DFT results

Q: What does DFT-LDA give for GaAl2In3P3As3(010) (Cm, no. 8) (6.1 Å thick film)?
A: The electron affinity χ is 4.9 eV.

Task: estimate the DFT (PBEsol) result for In2AlAs2Sb (Imm2).
Answer: a-axis length 4.293 Å, b-axis lattice constant 4.319 Å, lattice parameter c 18.28 Å, density 5.176 g/cm³, average nearest-neighbor distance ⟨dNN⟩ 2.595 Å and mean separation ⟨d⟩ between aluminum and its 4 closest neighbors 2.579 Å

Task: estimate the r²SCAN+rVV10 result for a neutral Na vacancy defect (site 7 of 7) in Al3Na7O8 (P-1, no. 2) (supercell of 36 atoms).
Answer: cell spin magnetic moment 1 μ_B and maximum site-projected spin moment 0.169 μ_B

Q: What does DFT (PBE) give for a freestanding sheet of SnSiS2TeSe (remark: doubtful)?
A: The work function is 4.8 eV.

Q: What does DFT (PBE) give for CuCaP(11-20) (P6_3/mmc, no. 194) (4.0 Å thick film)?
A: The electron affinity χ is 2.9 eV.

Task: estimate the vdW-DF-cx result for a (10-11) film of CaZn2Sb2 (about 14 Å thick, with Cd for the outermost Zn).
Answer: theoretical band gap 0.5 eV

Task: estimate the DFT (PBE) result for a (10-10)-cut slab of Al6C3SeS2 (approximately 10 Å in thickness, {11-20}-oriented in the parent hexagonal frame, scandium in place of the outermost aluminum).
Answer: electron affinity χ 1.9 eV

Q: What does DFT (PBE) give for a neutral O vacancy defect (site 4 of 6) in Ti2ZrPb3O9 (Pmm2, no. 25) (30-atom supercell, referenced to the pure elements)?
A: The E_f is 4.9 eV.